{"compound": "CdClI", "space_group": "P21/m", "system": "+3.6% uniaxial strain along [001], other dimensions held", "method": "r2SCAN+D3(BJ)", "calculated bandgap energy [eV]": 2.78}